CaMnSi [P4/nmm], (100) surface, 3.9 Å film; SevenNet-0 (machine-learned potential); surface energy 1.02 J/m2
monoclinic Al2Se3 [Cc], (010) facet, 10.0 Å thick; PBEsol; surface energy 0.41 J/m2
pyrite-type AuSb2, (001) facet, 13.3 Å thick; PET-OMat-S (machine-learned potential); surface energy 0.32 J/m2
orthorhombic Ag3Sb [Pmmn], (100) facet, 7.4 Å thick; PET-OMat-S (machine-learned potential); surface energy 0.45 J/m2